crystal	space group	case	method	remark	result	experiment
Ca2AgO6I	R3	Pt substituting for Ag, 1 in 4	PET-OMat-S (machine-learned potential)	-	substitution energy 2.04 eV	-
HfN₄NbZr₂	R3m, rhombohedral	-	r²SCAN	-	density of states within about 0.2 eV of the Fermi level 0.354 states/eV per atom	-
MgSe₂TeZn₂	Imm2, orthorhombic	Au_Mg center, 1-in-5 replacement	PBEsol	doubtful: the moment doesn't fit the electron count, so bands are partly filled on this k-mesh	calculated widest gap near the Fermi level 0.564 eV; calculated gap between filled and empty levels 0.000 eV	-
O₂Ti₅(001)	C2/c, monoclinic	film 8.0 angstroms in thickness	LDA	-	work function 3.03 eV	-
copper metasilicate (CuSiO₃)	Pmma, orthorhombic	Nb_Si center, 12.5% Nb substitution	CAM-B3LYP	not the ground state	net spin moment of the cell 7 μB; largest spin moment on one atom 0.747 μB	-
B₆MoZr₂	P6/mmm, hexagonal	Ti_Zr center, 1-in-12 replacement	r²SCAN	-	density of states within about 0.4 eV of the Fermi level 0.360 states/eV per atom; largest spin moment on one atom 0.000 μB	-
Ca3Sc2HfAs6	C2/m	(010) surface, 11.8 Å film	r²SCAN	-	surface energy 0.81 J/m²	-
GaNi₂Sc₃	P4/mmm, tetragonal	Mn_Ni center, 1-in-8 replacement	LDA	-	density of states within about 0.4 eV of the Fermi level 0.728 states/eV per atom	-
Mg4CuZn	I422	(100) surface, 6.5 Å film	HSE12s	-	calculated band gap 0.00 eV	-
AsSb₅Y₆	C2/m, monoclinic	-	r²SCAN	-	lattice constant a 7.535 Å; lattice constant b 13.04 Å; lattice constant c 7.531 Å; density 5.796 g/cm³; mean distance to the nearest neighbour 3.021 Å; β of the conventional cell 109.5 °	-
MgO₅TiZr	Cmc2₁, orthorhombic	N_O center (site 5 of 5), 5% N substitution	GW (G0W0 from r2SCAN)	-	calculated widest gap near the Fermi level 2.536 eV; calculated gap between filled and empty levels 2.536 eV	-
AgBa₂O₃	Immm, orthorhombic	Sb_Ag center, 1-in-5 replacement	r2SCAN+SOC	-	density of states within about 0.4 eV of the Fermi level 0.109 states/eV per atom	-
ordered InAs₀.₇₅Sb₀.₂₅	P4̄m2, tetragonal	Sn_As center (site 2 of 2), 1-in-12 replacement	HSE06	doubtful: the moment doesn't fit the electron count, so bands are partly filled on this k-mesh	calculated gap between filled and empty levels 0.000 eV; net spin moment of the cell 0.505 μB; largest spin moment on one atom 0.108 μB	-
AuNi₃Sb₈	R3̄, rhombohedral	neutral Sb_Ni center, 48-atom cell, μi = μi(pure element)	PBEsol	-	formation energy 1.75 eV	-
AlI₄Tl	P2₁/c, monoclinic	neutral Vac_I center (site 2 of 4), 24-atom simulation cell	DD-r2SCANH	-	calculated widest gap near the Fermi level 2.907 eV; calculated gap between filled and empty levels 2.907 eV; net spin moment of the cell 1 μB; largest spin moment on one atom 0.324 μB	-
MgCuP	P-62m	(10-10) surface, 21.7 Å film	optB86b-vdW	doubtful	work function 3.24 eV	-
Cu₂Se₃Si(100)	Imm2, orthorhombic	film 11.7 angstroms in thickness	r²SCAN	-	electron affinity 4.73 eV	-
Co₂InNb₂(100)	P4/mbm, tetragonal	film 7.0 angstroms in thickness	PBEsol	-	surface energy 2.36 J/m²	-
W2Ru3Co3	P-6m2	-	LDA	-	density of states within about 0.4 eV of the Fermi level 0.969 states/eV per atom	-
SrHfIr2Al	I-4m2	Ta substituting for Hf, 1 in 5	r²SCAN	-	density of states within about 0.4 eV of the Fermi level 0.510 states/eV per atom	-
InSc	P4/mmm, tetragonal	Zr_Sc center, 1-in-16 replacement	PBEsol	-	substitution energy 0.29 eV	-
Al₂In₆P₅Sb₃	Pm, monoclinic	neutral Vac_In center (site 6 of 6), 32-atom cell, μi = μi(pure element)	r²SCAN	-	formation energy 3.94 eV	-
WMo2VTe8	P1	neutral Te-on-Mo antisite (site 1 of 2), 24-atom cell, from the pure elements	PET-OMat-S (machine-learned potential)	doubtful: it includes the strain energy of another functional's geometry	formation energy 3.18 eV	-
CuSn2	Pnma	-	HISS+SOC	-	density of states within about 0.4 eV of the Fermi level 0.327 states/eV per atom	-
Ge₂SnTe₄(110)	C2/m, monoclinic	film 11.6 angstroms in thickness	PBEsol	-	work function 4.70 eV	-
Al₅CoIr₄(110)	P4/mmm, tetragonal	film 6.3 angstroms in thickness	BEEF-vdW	-	work function 5.16 eV	-
MoSSe₃W	Pm, monoclinic	sheet, 2-layer-thick film	rev-vdW-DF2	doubtful	electron effective mass 0.65 electron masses	-
α-PbO	P4/nmm	Ru substituting for Pb, 1 in 16	HSE06	doubtful	calculated widest gap near the Fermi level 0.910 eV	undoped PbO (tetragonal, P4/nmm): band gap 1.9 eV (indirect)
PtCoO2	R-3m	Ni substituting for Co, 1 in 7	PBEsol	-	substitution energy 0.84 eV	-
Au₃InSn(100)	Pmmn, orthorhombic	film 11.1 angstroms in thickness	r²SCAN	-	surface energy 0.64 J/m²	-
ZnMoO4	P2/c	V substituting for Zn, 1 in 4	r2SCAN+D3(BJ)	-	net spin moment of the cell 3 μB; largest spin moment on one atom 1.843 μB	-
MnNa₂S₄Ti	P2/m, monoclinic	Cu_Mn center, 1-in-4 replacement	HSE06	-	net spin moment of the cell 5.996 μB; largest spin moment on one atom 4.447 μB	-